[r2SCAN molecular dynamics] clean monoclinic ZrO₂(1̄11) surface, recoil ejection of O from the surface, 16.78 eV recoil of the topmost O atom (2 O-Zr bonds to the surface) at 50° to the outward normal, random open azimuth, 1.33 nm² supercell, 0 K, one trajectory: potential energy change at 5.82 fs = 1.92 eV, potential energy change at 12.09 fs = 3.89 eV, potential energy change at 18.98 fs = 5.85 eV, potential energy change at 28.28 fs = 7.57 eV, potential energy change at 40.44 fs = 8.70 eV, potential energy change at 54.45 fs = 9.71 eV
[r2SCAN molecular dynamics] amorphous HfO₂ with 2 F substituted for each O at 7.5 per nm², from the bare surface, recoil ejection of HfF from the surface, outward normal recoil of the entire HfF group, E = 15.19 eV (1 Hf-O + 5 Hf-F bonds to the substrate, Hf depth 2.21 Å from the topmost atom), 1.19 nm² lateral cell, 0 K, 1 trajectory (remark: may be off, as the trajectory didn't conserve energy well; a learned potential made the glass): potential energy change at 142.19 fs = 8.30 eV, potential energy change at 166.19 fs = 8.29 eV, potential energy change at 190.19 fs = 7.96 eV, potential energy change at 214.19 fs = 8.87 eV, potential energy change at 241.14 fs = 8.68 eV
[r2SCAN molecular dynamics] amorphous Si₃N₄ bearing NH₂ and NH, reconstructed and then loaded with 3.4 HCl per square nanometre, recoil ejection of Cl from the surface, kick along the outward normal to the Cl atom, which has no covalent bonds to the surface and lies 1.36 Å below the highest atom, 1.16 nm² cell at 0 K, one trajectory after a recoil of 5.67 eV (remark: a learned potential made the glass): potential energy change at 10.3 fs = 0.20 eV, potential energy change at 19.3 fs = 0.51 eV, potential energy change at 28.3 fs = 0.85 eV, potential energy change at 38.8 fs = 1.23 eV, potential energy change at 49.3 fs = 1.58 eV, potential energy change at 59.8 fs = 1.87 eV
[r2SCAN molecular dynamics] H-terminated Si(100)-(2×1) (one H per dimer atom) after addition of 5.1 HF per nm², recoil ejection of H from the surface, one trajectory with 4.345 eV imparted along the outward normal to the topmost atom, H, held to the surface by 1 H-Si bond, 1.18 nm² surface cell at 0 K: potential energy change at 1.93 fs = 0.89 eV, potential energy change at 4.25 fs = 2.27 eV, potential energy change at 7.39 fs = 3.19 eV, potential energy change at 12.28 fs = 3.62 eV, potential energy change at 18.38 fs = 3.81 eV
[r2SCAN molecular dynamics] bare Mo(110), one impact of a neutral 5 eV Cl atom, incident along the normal, on a line that passes 0.87 Å from Mo at the top and 0.84 Å from Mo 2.1 Å below the top, slab at 0 K, depths below the host's highest atom, negative above it (remark: one trajectory, not a mean): potential energy change at 1.3 fs = -2.11 eV, potential energy change at 11.1 fs = -3.18 eV, potential energy change at 20.4 fs = -3.83 eV, potential energy change at 32.3 fs = 1.51 eV, potential energy change at 46.8 fs = -3.02 eV, potential energy change at 59.9 fs = -1.84 eV
[r2SCAN molecular dynamics] initially bare TiN(100), then modified (N replaced by O: 2.8 per nm²), recoil ejection of TiO2 from the surface, kick along the outward normal to the group TiO2 as a whole with ligands that it shared with its neighbours, which has 3 Ti-N and 8 O-Ti bonds to the surface and whose Ti lies 0.22 Å below the highest atom, 0.71 nm² cell at 0 K, one trajectory after a recoil of 16.18 eV: potential energy change at 8.63 fs = 1.68 eV, potential energy change at 17.86 fs = 3.89 eV, potential energy change at 27.6 fs = 5.99 eV, potential energy change at 40.03 fs = 7.40 eV, potential energy change at 53.67 fs = 9.28 eV, potential energy change at 69.93 fs = 11.27 eV
[r2SCAN molecular dynamics] initially bare Ru(0001), then modified (added Br: 1.3 per nm²), recoil ejection of Br from the surface, kick along the outward normal to the Br atom, which has 3 Br-Ru bonds to the surface and is outermost, 0.76 nm² cell at 0 K, one trajectory after a recoil of 3.94 eV: potential energy change at 17.17 fs = 0.61 eV, potential energy change at 37.62 fs = 1.58 eV, potential energy change at 62.57 fs = 2.40 eV, potential energy change at 88.28 fs = 2.92 eV, potential energy change at 124.07 fs = 3.23 eV
[r2SCAN molecular dynamics] α-cristobalite SiO2(101) with 2.4 OSiMe3 and 2.4 OH per nm², one impact of a neutral 25 eV Ar atom, incident along the normal, aimed at a point 0.1 Å from the highest Si atom, on a line that passes 0.87 Å from H 2.2 Å above the top and 1.28 Å from C 1.2 Å above the top, slab at 0 K, depths below the host's highest atom, negative above it (remark: the total energy wasn't well conserved; one trajectory, not a mean): potential energy change at 40.6 fs = 13.30 eV, potential energy change at 46.2 fs = 12.36 eV, potential energy change at 96.6 fs = 14.14 eV, potential energy change at 142.1 fs = 12.91 eV, potential energy change at 164.7 fs = 13.02 eV, potential energy change at 210.4 fs = 11.07 eV
[r2SCAN molecular dynamics] F-modified Al(100) (0.8 F nm⁻² added to the bare surface), recoil ejection of AlF from the surface, outward-normal kick to the whole AlF group incl. shared ligands, 8 Al-Al and 1 F-Al bonds to the surface, Al 1.16 Å below the highest atom, 1.27 nm² cell, 0 K, single trajectory at 3.124 eV recoil: potential energy change at 15.23 fs = 0.46 eV, potential energy change at 30.71 fs = 0.93 eV, potential energy change at 48.32 fs = 1.31 eV, potential energy change at 68.95 fs = 1.63 eV, potential energy change at 90.76 fs = 1.86 eV, potential energy change at 121.82 fs = 2.17 eV
[r2SCAN molecular dynamics] freestanding monolayer h-BN, one impact of a neutral 15 eV Ar atom, incident along the normal, aimed at a point 0.1 Å from the middle of the widest gap between the top atoms, on a line that passes 1.35 Å from N at the top and 1.38 Å from B at the top, slab at 0 K, depths below the host's highest atom, negative above it (remark: one trajectory, not a mean): potential energy change at 129.5 fs = 6.35 eV
[r2SCAN molecular dynamics] adsorbate-free MgO(100), one impact of a neutral 25 eV Ar atom, normal incidence, on a line 0.62 Å from O and 1.48 Å from Mg, both at the top, slab at 0 K, depth measured down from the highest host atom, negative above it (remark: the total energy wasn't well conserved; one trajectory, not a mean): potential energy change at 84.4 fs = 18.53 eV, potential energy change at 122.9 fs = 9.77 eV, potential energy change at 136.2 fs = 8.09 eV, potential energy change at 148.5 fs = 8.06 eV, potential energy change at 172.2 fs = 8.43 eV, potential energy change at 214.6 fs = 7.90 eV
[r2SCAN molecular dynamics] fluorinated anatase TiO2(001), with 4.7 terminal F per nm², recoil ejection of Ti from the surface, one trajectory with 15.93 eV imparted along the outward normal to Ti lying 1.67 Å below the uppermost atom and held to the surface by 5 Ti-O bonds, 1.28 nm² surface cell at 0 K: potential energy change at 6.91 fs = 2.39 eV, potential energy change at 14.71 fs = 4.80 eV, potential energy change at 22.19 fs = 6.62 eV, potential energy change at 33.7 fs = 9.42 eV, potential energy change at 48.89 fs = 11.09 eV, potential energy change at 65.46 fs = 11.44 eV